Simulation summary

Cl6KNi2Tl (space group Fm-3m), transition: Néel
functional: r2SCAN+rVV10 fit to orders
Curie-Weiss temperature from energy mapping: -1063 K
spin-wave bandwidth from exchange constants fitted to magnetic orderings: 219 meV
magnon velocity vm by energy-mapping analysis: 90.9 km/s

Mn2O5P (space group C2/c), transition: Néel
functional: r2SCAN+U fit to orders
Curie-Weiss temperature from energy mapping: -117 K